SevenNet-l3i5 (machine-learned potential) gives tetragonal Pb2Ru (space group I4/mcm) a Voigt–Reuss–Hill shear modulus of 16.51 GPa, a Young's modulus (Voigt–Reuss–Hill average) of 46.47 GPa, a C11 of 99.98 GPa, a C12 of 89.26 GPa, a C13 of 58.96 GPa and a C33 of 139.8 GPa.
DFT-HSE06 predicts that orthorhombic AlTaZr (space group Imma) has a density of states within about 0.2 eV of the Fermi energy of 0.742 states/eV per atom.